Crystal; Space group; Case; Theory; Remark; Lowest optical phonon frequency at Γ (imaginary shown as negative) [cm^-1]
cubic KO3Ta; No. 221; -3% biaxial strain in the (001) plane; DFT (PBEsol); -; -185.5
HfTa2Nb2N5; I4/mmm; -; PET-OMAD-S (machine-learned potential); -; 71.36
NbP; P-6m2; -0.75% biaxial strain in the (10-10) plane; PET-OMAD-S (machine-learned potential); -; 367.9
orthorhombic O6Pb2TiZr; No. 38; -; MACE-MPA-0 (machine-learned potential); doubtful: it relaxed to a cell whose proportions differ from the given one's by over 8%; 36.81